compound  space group  system  theory  remark  result  expt.
Sb4Se4TeS  P2/m  -  r2SCAN+D3(BJ)  -  density 5.811 g/cm³; mean distance to the nearest neighbour 2.814 Å; lattice constant a 6.971 Å; lattice constant b 4.043 Å; lattice constant c 10.01 Å; β of the conventional cell 102.8 °  -
Mg4InGaNb2N8  Pm  -  DFT (r2SCAN)  -  density 4.569 g/cm³; mean distance to the nearest neighbour 1.993 Å; lattice constant a 5.303 Å; lattice constant b 6.749 Å; lattice constant c 5.885 Å; β of the conventional cell 90.01 °  -
Mg4Cd2TeSe5  P1  -  DFT (r2SCAN)  -  density 4.144 g/cm³; mean distance to the nearest neighbour 2.603 Å; lattice constant a 7.448 Å; lattice constant b 7.454 Å; lattice constant c 7.460 Å; mean distance from Te to its 4 nearest neighbours 2.771 Å  -
copper(I) tetracyanoborate (CuBC4N4)  P-43m  under biaxial strain of -0.8% in the (001) plane  DFT (r2SCAN)  -  density 1.901 g/cm³; mean distance to the nearest neighbour 1.273 Å; shortest distance from C to its first shell of neighbours 1.152 Å; longest distance from C to its first shell of neighbours 1.152 Å; strain normal to the (001) plane 1.394 %  unstrained CuBC4N4 (P-43m): density 1.94 g/cm³ (experimental density, not X-ray)
beryllium cadmium telluride BeCd3Te4  Cm  -  DFT (r2SCAN)  -  density 5.586 g/cm³; mean distance to the nearest neighbour 2.653 Å; lattice constant a 16.59 Å; lattice constant b 4.449 Å; lattice constant c 7.757 Å; β of the conventional cell 117.2 °  -
In3SnGe2Sb3  R3  -  DFT (r2SCAN)  -  density 6.619 g/cm³; mean distance to the nearest neighbour 2.878 Å; lattice constant a 7.208 Å; lattice constant c 16.29 Å; mean distance from Sn to its 6 nearest neighbours 3.030 Å; mean distance from Ge to its 6 nearest neighbours 2.900 Å  -
Mg2Hg2Te3Se  Cm  -  hybrid DFT (HSE06)  -  density 5.800 g/cm³; mean distance to the nearest neighbour 2.716 Å; lattice constant a 15.01 Å; lattice constant b 4.540 Å; lattice constant c 7.785 Å; β of the conventional cell 100.3 °  -
In2SSe2  Cc  -  DFT (r2SCAN)  doubtful: two programs disagree under PBEsol  density 4.773 g/cm³  -
ordered CdSe0.375Te0.625  P3m1  -  DFT (r2SCAN)  -  density 5.614 g/cm³; mean distance to the nearest neighbour 2.736 Å; lattice constant a 4.524 Å; lattice constant c 29.60 Å; mean distance from the Cd site to its 4 nearest neighbours 2.774 Å  -
LaTeF  R-3m  -  DFT (r2SCAN)  -  density 5.501 g/cm³; mean distance to the nearest neighbour 2.859 Å; lattice constant a 4.392 Å; lattice constant c 30.95 Å; mean distance from the Te site to its 4 nearest neighbours 3.195 Å  -
lithium cobalt bromide LiCoBr4  I-4  -  DFT (PBEsol)  -  density 3.714 g/cm³; mean distance to the nearest neighbour 2.334 Å; lattice constant a 5.719 Å; lattice constant c 10.54 Å; mean distance from the Co site to its 4 nearest neighbours 2.297 Å  -
GaPd2Cu intermetallic  Fm-3m  -  DFT (r2SCAN)  -  density 10.49 g/cm³; mean distance to the nearest neighbour 2.611 Å; lattice constant a 6.030 Å; mean distance from the Ga site to its 8 nearest neighbours 2.611 Å  -
strontium indium gallium silicide Sr6In2GaSi3  C2  -  DFT (r2SCAN)  -  density 4.033 g/cm³; mean distance to the nearest neighbour 2.994 Å; lattice constant a 9.957 Å; lattice constant b 11.94 Å; lattice constant c 6.481 Å; β of the conventional cell 103.6 °  -
PdNiB2  Pmn21  -  DFT (r2SCAN)  -  density 8.430 g/cm³; mean distance to the nearest neighbour 1.971 Å; lattice constant a 3.023 Å; lattice constant b 5.948 Å; lattice constant c 4.092 Å; mean distance from the Pd site to its 7 nearest neighbours 2.377 Å  -
Ca3Au2 intermetallic  P-3m1  -  DFT (r2SCAN)  -  density 6.128 g/cm³; mean distance to the nearest neighbour 3.073 Å; lattice constant a 5.010 Å; lattice constant c 6.409 Å; mean distance from the Au site to its 11 nearest neighbours 3.267 Å  -
TiN  Pm-3m  -  DFT (r2SCAN)  -  density 4.414 g/cm³; mean distance to the nearest neighbour 2.059 Å; lattice constant a 4.118 Å; mean distance from the Ti site to its 4 nearest neighbours 2.059 Å  TiN (Fm-3m): density 5.3 g/cm³ (listed as bulk density)
titanium dioxide (TiO2)  I4/mmm  -  DFT (PBEsol)  -  density 1.774 g/cm³; mean distance to the nearest neighbour 1.805 Å; lattice constant a 10.05 Å; lattice constant c 5.916 Å; mean distance from the Ti site to its 4 nearest neighbours 1.805 Å  TiO2 (rutile, P42/mnm): density 4.23 g/cm³ (from specific gravity)
magnesium vanadium oxide Mg2V3O8  P63mc  -  DFT (r2SCAN)  doubtful: the cells may differ in a second way, such as a distortion that only some of them made, so their differences needn't come from the stated change  density 4.069 g/cm³; mean distance to the nearest neighbour 1.915 Å; lattice constant a 5.727 Å; lattice constant c 9.467 Å; mean distance from the V site to its 6 nearest neighbours 1.938 Å  -
NbV2Ga3  C2/m  -  DFT (r2SCAN)  -  density 7.644 g/cm³; mean distance to the nearest neighbour 2.646 Å; lattice constant a 8.944 Å; lattice constant b 3.823 Å; lattice constant c 5.534 Å; β of the conventional cell 111.9 °  -
Mn2CoPt  P4/mmm  -  DFT (PBEsol)  -  density 12.98 g/cm³; mean distance to the nearest neighbour 2.528 Å; mean distance from Co to its 12 nearest neighbours 2.544 Å; mean distance from Mn to its 12 nearest neighbours 2.544 Å  -
Al3GaN3P  Cm  -  DFT (r2SCAN)  -  density 3.630 g/cm³; mean distance to the nearest neighbour 1.967 Å; lattice constant a 12.14 Å; lattice constant b 3.308 Å; lattice constant c 5.710 Å; β of the conventional cell 116.8 °  -
Pb3Hg3Se5Te  P3m1  -  DFT (r2SCAN)  -  density 6.815 g/cm³; mean distance to the nearest neighbour 2.783 Å; lattice constant a 4.448 Å; lattice constant c 24.83 Å; mean distance from the Pb site to its 4 nearest neighbours 3.003 Å  -
Hg6SeTe5  P3m1  -  DFT (r2SCAN)  -  density 7.691 g/cm³; mean distance to the nearest neighbour 2.804 Å; lattice constant a 4.599 Å; lattice constant c 22.64 Å; mean distance from the Hg site to its 4 nearest neighbours 2.822 Å  -
copper silver aluminum telluride CuAgAl2Te4  I-4  -  DFT (r2SCAN)  -  density 5.270 g/cm³; mean distance to the nearest neighbour 2.631 Å; lattice constant a 6.187 Å; lattice constant c 12.12 Å; mean distance from Ag to its 4 nearest neighbours 2.767 Å; mean distance from Cu to its 4 nearest neighbours 2.601 Å  -
Na2In3Br2Cl3  Cm  -  DFT (r2SCAN)  -  density 3.673 g/cm³; mean distance to the nearest neighbour 2.888 Å; lattice constant a 14.31 Å; lattice constant b 4.314 Å; lattice constant c 11.03 Å; β of the conventional cell 119.3 °  -
CoIr3Ni  Cm  -  DFT (r2SCAN)  -  density 17.83 g/cm³; mean distance to the nearest neighbour 2.586 Å; lattice constant a 8.266 Å; lattice constant b 3.711 Å; lattice constant c 5.875 Å; β of the conventional cell 134.1 °  -
yttrium aluminum gallium nitride Y4AlGaN6  C2/m  -  DFT (r2SCAN)  -  density 5.745 g/cm³; mean distance to the nearest neighbour 2.229 Å; lattice constant a 5.847 Å; lattice constant b 9.767 Å; lattice constant c 5.849 Å; β of the conventional cell 111.8 °  -
CaLa2YRu  P4/mmm  -  DFT (r2SCAN)  -  density 4.830 g/cm³; mean distance to the nearest neighbour 3.023 Å; lattice constant a 5.576 Å; lattice constant c 5.616 Å; mean distance from the Ca site to its 12 nearest neighbours 3.952 Å  -
zirconium nickel silicide ZrNiSi2  P4/nmm  -  DFT (r2SCAN)  -  density 5.632 g/cm³; mean distance to the nearest neighbour 2.488 Å; lattice constant a 3.681 Å; lattice constant c 8.969 Å; mean distance from the Zr site to its 12 nearest neighbours 2.864 Å  -
ZrPd  Cmcm  -  DFT (r2SCAN)  -  density 8.626 g/cm³; mean distance to the nearest neighbour 2.797 Å; lattice constant a 3.370 Å; lattice constant b 10.42 Å; lattice constant c 4.334 Å; mean distance from the Pd site to its 11 nearest neighbours 2.937 Å  -
cobalt metasilicate (CoSiO3)  Pmma  -  r2SCAN+rVV10  -  density 4.090 g/cm³; mean distance to the nearest neighbour 1.693 Å; lattice constant a 8.827 Å; lattice constant b 2.855 Å; lattice constant c 4.351 Å; mean distance from the Co site to its 4 nearest neighbours 1.967 Å  CoSiO3 (orthopyroxene, Pbca): density 4.222 g/cm³
Mg3Ge2CN6  C2/m  -  DFT (r2SCAN)  -  density 3.550 g/cm³; mean distance to the nearest neighbour 1.678 Å; lattice constant a 5.642 Å; lattice constant b 10.07 Å; lattice constant c 5.237 Å; β of the conventional cell 98.73 °  -